DFT results

InCu3O2 (R-3m), (0001) surface, 6.5 Å film / BLYP / CBM depth below vacuum 3.53 eV
Sb₄SeTe₅ (Cm, No. 8), nanosheet, 2 layers / RPBE+D3(BJ) (remark: doubtful) / CBM depth below vacuum 4.47 eV
(112̄0) delafossite RhCuO₂ surface (R3̄m, No. 166), 9.2 Å film / PW91 / CBM depth below vacuum 4.37 eV
SiO2, (001) film, about 9 Å thick / PBE0@PBE / CBM depth below vacuum 3.54 eV
(100) CdSrSbF surface (P4/nmm, No. 129), 8.9 Å film / DFT (PBEsol) / CBM depth below vacuum 2.55 eV
(112̄0) GeSi₂C₂Sn surface (P3m1, No. 156), 7.0 Å film / DFT (PBEsol) / CBM depth below vacuum 4.30 eV
Li₄NH, (001)-oriented film, about 10 Å thick / BLYP / CBM depth below vacuum 0.35 eV
(010) NbTaAsP surface (Imm2, No. 44), 3.4 Å film / DFT (PBE) / CBM depth below vacuum 4.75 eV
Sb₂Te₃ (R3̄m, No. 166), nanosheet, 2 layers / PBE+D3 / CBM depth below vacuum 4.24 eV
(010) ottemannite Sn₂S₃ surface, 7.6 Å film / DFT (PBEsol) / CBM depth below vacuum 4.17 eV; vs lab value: Sn2S3 (Pnma): electron affinity 3.56 eV (single crystal, 300 K, XPS and IPES)
(010) Y₂LuLaO₆ surface (Cm, No. 8), 3.6 Å film / DFT (PBEsol) / CBM depth below vacuum 1.88 eV
(010) TiO₂ surface (Pnma, No. 62), 7.5 Å film / HSE06 hybrid DFT / CBM depth below vacuum 3.88 eV; vs lab value: TiO2 (phase not stated): electron affinity 3.9 eV
LiOH (P4/nmm, No. 129), nanosheet, 2 layers / PBE+D3(BJ) / CBM depth below vacuum 1.07 eV
(100) SnSi surface (Pmma, No. 51), 8.4 Å film, hydrogen-capped / DFT-LDA / CBM depth below vacuum 3.54 eV
(100) Cd₃S₂Se surface (Imm2, No. 44), 8.4 Å film / DFT (PBEsol) / CBM depth below vacuum 4.34 eV
(112̄0) In₂SrAs₂ surface (P6₃/mmc, No. 194), 4.3 Å film / DFT (PBE) / CBM depth below vacuum 3.11 eV
(112̄0) Al₂AsSb surface (P3m1, No. 156), 8.4 Å film / DFT (PBEsol) / CBM depth below vacuum 3.90 eV
(0001) β-Si₃N₄ surface, 7.3 Å film / DFT (PBEsol) / CBM depth below vacuum 4.02 eV; vs lab value: Si3N4 (amorphous): electron affinity 2 eV
InAl2P2As (P3m1), (11-20) surface, 4.0 Å film / DFT (PBEsol) / CBM depth below vacuum 3.75 eV
Bi2O2Se (I4/mmm), (101) surface, 3.7 Å film / DFT (PBEsol) / CBM depth below vacuum 3.39 eV
(110) chalcopyrite-type NaPN₂ surface, 7.0 Å film / HSE06+D3(BJ)-ATM / CBM depth below vacuum 1.78 eV
(110) In₂Si₂O₇ surface (C2/m, No. 12), 5.2 Å film / HSE06@PBE / CBM depth below vacuum 4.71 eV
(100) t-HfO₂ surface, 9.0 Å film / SCAN / CBM depth below vacuum 1.81 eV; vs lab value: HfO2 (phase not stated): electron affinity 2.7 eV
Hf2ZrS6, sheet / r2SCAN meta-GGA / CBM depth below vacuum 5.17 eV
(101̄0) Sn₃SSe₂ surface (P3̄m1, No. 164), 14.4 Å film / LAK / CBM depth below vacuum 3.85 eV
(010) TiHfO₄ surface (P2₁2₁2, No. 18), 10.2 Å film / DFT (PBE) / CBM depth below vacuum 3.86 eV
(010) AlIn₂PSb₂ surface (Imm2, No. 44), 11.0 Å film / DFT (PBEsol) / CBM depth below vacuum 4.27 eV
(112̄0) BiNaF₄ surface (R3̄m, No. 166), 6.2 Å film / DFT (PBE) / CBM depth below vacuum 2.68 eV
(101̄0) wurtzite AlN surface (P6₃mc, No. 186), 10.8 Å film / RPBE / CBM depth below vacuum 2.84 eV; vs lab value: AlN (wurtzite, P63mc): electron affinity 1.9 eV (298 K)
(112̄0) ZnHgS₂ surface (P3m1, No. 156), 3.9 Å film / DFT (PBEsol) / CBM depth below vacuum 3.86 eV
(110) cubic AlSb surface, 8.7 Å film / r2SCAN meta-GGA / CBM depth below vacuum 4.04 eV; vs lab value: electron affinity 3.65 eV (single crystal, (110) face, photoelectric threshold minus gap)
BiSb3Se6, neutral Bi-on-Sb antisite (site 1 of 3) in a sheet, 20-atom cell / HSE03 / CBM depth below vacuum 4.78 eV